Calculated properties

crystal  case  method  remark  share of the assigned vibration in the band [%]
a-SiO₂ with 4.1 surface OH sites per nm²  band of the rock of CH2 bonded to C and Si (mixed with the rock of CH2 bonded to two C; the lower in wavenumber of 2 such; one mode per cell) at the reacting site after the step O-H* + Si(nPr)(OMe)3 → O-Si(nPr)(OMe)2* + MeOH, simulation cell of 1.5 nm²  r2SCAN+rVV10  one small patch, and a learned potential made the glass; the product may have lower forms; less sure, as it couples to atoms that were held  51